Computed values

- CoNb3S6 (P6322), -3% biaxial strain in the (0001) plane: SevenNet-0 (machine-learned potential) atomic volume 16.3 Å3/atom